formula; system; method; remark; result
a free-standing (010) film of 6 cation layers cut from brookite (Pbca) TiO2; indexed on a 9.2 × 5.4 × 5.1 Å cell, with 5 H2O taken up on each face per 47 Å² cell; r²SCAN+rVV10; not checked against measurements; "average metal–oxygen bond distance for surface O bonded to 2 cations 1.85 angstrom; average Bader charge of surface O_2c -1.13 e; average metal–oxygen bond distance for surface O bonded to 3 cations 1.97 angstrom; average Bader charge of surface O_3c -1.18 e; ⟨M–OH⟩ bond length for surface OH on 1 metal center 1.96 angstrom; net Bader charge averaged over surface OH units each bonded to 1 metal ion -0.62 e"
a free-standing (110) film of 6 cation layers cut from rutile (P42/mnm) SnO2; 2×1 cell, bare; r²SCAN+rVV10; not checked against measurements; "average metal–oxygen bond distance for surface O bonded to 2 cations 1.98 angstrom; average Bader charge of surface O_2c -1.21 e; average metal–oxygen bond distance for surface O bonded to 3 cations 2.07 angstrom; average Bader charge of surface O_3c -1.26 e"